DFT results

Crystal  Case  Functional  Remark  Result
CO adsorbed on bare Si(111), with adatoms and rest atoms (2×2)  coverage 0.65 per nm², intact  r2SCAN+rVV10  this method missed its lab check; at best metastable, as a reacted form is lower in r2SCAN+rVV10  adsorption energy (negative if bound) -0.24 eV
As dangling bond (backed by one Al, one Ga and one In) with added O near the interface of Al2O3 on As-terminated In0.5Ga0.5As(001)  0.8 Å from interface 2 on the In0.5Ga0.5As side, bottom As-terminated In0.5Ga0.5As(001) surface in contact with Al2O3  HISS  one site in one model; a metastable level in HSE06; a lower structure may be missing; the passivant also bonds to other atoms; the same calculation in HSE06 missed its lab check  Fermi level position above the In0.5Ga0.5As VBM where the stable charge state changes between +1 and 0 0.68 eV; Fermi level position above the In0.5Ga0.5As VBM where the stable charge state changes between 0 and -1 0.43 eV
amorphous gallium zinc oxide with an atomic Ga:Zn ratio of 5:1  O atom (bonded to 3 Ga; 2.68 Å from the defect) at interstitial H (charge +1; as a hydroxyl; nearest metals Ga at 2.3 Å, Zn at 2.3 Å, Ga at 2.6 Å, Ga at 2.7 Å and Ga at 2.8 Å)  r²SCAN  such values missed their lab check; a learned potential made the glass; includes a lasting rearrangement of the glass  C_Q (e²qQ/h) of ¹⁷O 5.74 MHz; electric-field-gradient (EFG) asymmetry η 0.30
Ir interstitial in a-ZrO2  q = 0, average of the lowest-energy sites of the cells  PBEsol on r2SCAN geometries  not checked against measurements; a learned potential made the glass  insertion energy relative to bulk Ir 3.44 eV; solution energy relative to an isolated Ir atom -4.93 eV
reaction Ru(chd)(CO)3* → Ru(cyclo[CH2CHCHCHCHCH])(CO)3* + H* on Ru/Si-terminated CsCl-type RuSi(110)  chd: 1,3-cyclohexadiene  harmonic transition-state theory on RPBE//rev-vdW-DF2  an adsorbate's ring lies on the surface, and has nearly left its metal; the barrier may be too low, as DFT didn't follow the whole path; the barrier may be far too high, as the path may not begin at the reactant's lowest pose  log10 kb (s⁻¹ per site, unit coverages) at 300 °C 9.3
Si-terminated hexagonal MoSi2(10-11) slab with H in a subsurface interstitial position  adsorbate density 9.8 H nm⁻² (7/cell), lowest-energy subsurface position of the weakest-bound atom for depths down to 2.15 Å, remaining adsorbates on the surface  BEEF-vdW on rescaled rev-vdW-DF2 geometries  the same calculation in rev-vdW-DF2 missed its lab check on pure metals  energy relative to the adsorbed state H* 1.18 eV
(50-51) twin boundary in WC-type TaN  -  GGA-PBEsol  not checked against measurements; a lower structure may exist  grain-boundary energy, γGB 2.631 J m-2
V_O containing one H in amorphous Al_1Sn_2Zn_4O_x  -  HISS  a learned potential made the glass; not checked against measurements; leaves out levels buried in the valence band; some of its traps are shallow in r2SCAN, and may ionise in a larger cell  inter-site standard deviation of the occupied defect-state Kohn-Sham eigenvalue, charge -1 0.28 eV
antipolar orthorhombic (Pbca) Hf0.5Zr0.5O2 with Se on 6.25% of the anion sites  zero stress, one Hf16Zr16O60Se4 special quasirandom structure (SQS)  r2SCAN+rVV10  the antipolar phase is strongly distorted  Se effective coordination number 4.1; mean Se bond length 2.676 angstrom
AlN(0001), with OH on three in four of the top Al atoms and H2O on the rest  band of the O-H stretch of weakly hydrogen-bonded OH bonded to Al (the lower in wavenumber of 2 such; 6 modes per cell), 1.0 nm² cell  r2SCAN+rVV10  the slab has an unscreened polarization field; noisy force constants  intensity-weighted mean harmonic frequency 3714 cm^-1; harmonic frequency with H replaced by D 2703 cm^-1
(0001) surface of β-Si3N4 bearing 6.0 NH2 and 6.0 NH per square nanometer  those unreacted N-H bonds that were held in place (23 per cell) around the step N-H* + SiHCl3 → N-SiHCl2* + HCl, 1.5 nm² surface cell  finite-field PBEsol  not checked against measurements; each bond is taken as a local mode  pre-reaction IR intensity summed over their stretching modes, with the field perpendicular to the surface 214 km/mol
the reaction CH3OH* → CH3O* + H* on Ru(0001) precovered with 11.8 F per nm²  1.02 nm² cell  harmonic transition-state theory on r2SCAN+rVV10//rev-vdW-DF2  the same calculation in rev-vdW-DF2 missed its lab check on clean surfaces' barriers; the barrier may be too high, as the path starts above the reactants' lowest state  log10(kf/s⁻¹) at 200 °C -8.0; log10(kf/s⁻¹) at 300 °C -4.2; log10(kf/s⁻¹) at 400 °C -1.5; log10 kb (s⁻¹ per site, unit coverages) at 300 °C 2.7; log10 of the unblocked reaction probability per gas-surface encounter at 300 °C (no blocking by the layer) -8.7
clean Ni(111) single-crystal surface  ordered monolayer of the alkyne C10H18 (R-C≡CH → RCC* + ½ H2, R = octyl), molecular coverage 5.5 nm⁻², 2 per periodic cell  r2SCAN+rVV10 on rev-vdW-DF2 geometries  this kind of calculation missed its lab check; such changes were mostly too negative  coating-induced work function change -1.28 eV
a-InGaZnO (In:Ga:Zn = 1:1:2)  O atom (neighbours Ga at 1.82 Å (which has 4 O), Ga at 1.91 Å (4 O), Zn at 1.99 Å (4 O); 3.55 Å from the defect) at interstitial H (charge -1; as H on metal; nearest metals Ga at 1.7 Å, In at 1.9 Å, Zn at 2.8 Å, Zn at 2.9 Å and Zn at 3.2 Å)  HSE06 on r2SCAN geometries  such values missed their lab check; a learned potential made the glass; usually not the lowest form at this charge  C_Q (e²qQ/h) of ¹⁷O 4.83 MHz; electric-field-gradient (EFG) asymmetry η 0.56
Al(CH3)2Cl* → Al(CH3)2* + Cl* on Al/Co-terminated CoAl(110) with 6.6 preadsorbed CO per nm²  supercell area of 0.91 nm²  r2SCAN+rVV10//rev-vdW-DF2  the same calculation in rev-vdW-DF2 missed its lab check on clean surfaces' barriers; any barrier to entering the layer is left out; the slab's lower magnetic state isn't used  ETS relative to the gas-phase reactant -0.62 eV
clean Si(001)-2×1, strained by +1.5% in its plane  neutral Ga atom on Si's site, 2.44 nm² cell  r2SCAN+rVV10  this method missed its lab check; a bare dimer is flat rather than buckled in some state; may include the trapping of the dopant's carrier; on this stretched face a flat dimer may be lower  ΔE(9→top), negative when favorable -1.26 eV; E_seg(9→2), negative = favourable -0.69 eV; third-layer segregation energy between the dimer rows, referenced to the ninth layer, negative if favourable -0.44 eV; segregation energy from layer 9 to layer 3 (beneath a dimer row), negative if favorable -0.64 eV; layer-9-to-layer-4 segregation energy, inter-row position, negative values favour segregation -0.31 eV; E_seg(9→4), site below a dimer row, negative = favourable -0.22 eV